DFT results

hexagonal Ba3FeRu2O9 (P6_3mc)
functional: r²SCAN+U
shortest Ru–O bond length: 1.94 Å
shortest Fe–O bond length: 1.96 Å
shortest Ba–O bond length: 2.82 Å

Zr3Co2Cu3 (P-62m)
functional: r2SCAN
shortest Zr–Co bond length: 2.59 Å
minimum Cu–Cu interatomic distance: 2.61 Å

L12 PdAu3 (Pm-3m)
functional: r2SCAN
shortest Pd–Au bond length: 2.88 Å

orthorhombic Sc5Rh6In (Immm)
functional: r2SCAN
shortest Sc–Rh bond length: 2.74 Å
shortest Rh–In bond length: 2.81 Å

monoclinic SrCaNp2O8 (C2/m)
functional: r²SCAN+U
shortest Np–O bond length: 1.94 Å
shortest Ca–O bond length: 2.38 Å
shortest Sr–O bond length: 2.50 Å

orthorhombic NbSb (Cmcm)
functional: r2SCAN
shortest Nb–Sb bond length: 2.76 Å

cubic SrRhP (P2_13)
functional: r2SCAN
shortest Rh–P bond length: 2.28 Å
shortest Sr–P bond length: 3.11 Å

rocksalt PuAs
functional: r²SCAN+rVV10
shortest Pu–As bond length: 2.96 Å

hexagonal NbFeGe (P-62m)
functional: r2SCAN
shortest Fe–Ge bond length: 2.43 Å
shortest Nb–Ge bond length: 2.66 Å

monoclinic Ra2MoF8 (C2/m)
functional: r²SCAN+U
shortest Mo–F bond length: 1.92 Å
shortest Ra–F bond length: 2.65 Å

Y5HfZn6 (Immm)
functional: r2SCAN
shortest Hf–Zn bond length: 2.86 Å
shortest Y–Zn bond length: 2.97 Å

tetragonal LaRh2Sb2 (P4/nmm)
functional: r2SCAN
shortest Rh–Sb bond length: 2.60 Å
shortest La–Rh bond length: 3.45 Å

Ba2NiPtO6 (Fm-3m)
functional: r²SCAN+U
shortest Pt–O bond length: 1.96 Å
shortest Ni–O bond length: 2.07 Å
shortest Ba–O bond length: 2.85 Å

monoclinic Mg2Rh3Al9 (C2/c)
functional: r2SCAN
shortest Rh–Al bond length: 2.50 Å
shortest Mg–Al bond length: 2.96 Å

Sr2CoRhO6 (C2/m)
functional: r²SCAN+U
shortest Co–O bond length: 1.89 Å
shortest Rh–O bond length: 1.93 Å
shortest Sr–O bond length: 2.59 Å

tetragonal Ca2Ni4ZnSb3 (P-4m2)
functional: r2SCAN
shortest Ni–Sb bond length: 2.47 Å
shortest Ni–Zn bond length: 2.48 Å
shortest Ca–Sb bond length: 3.25 Å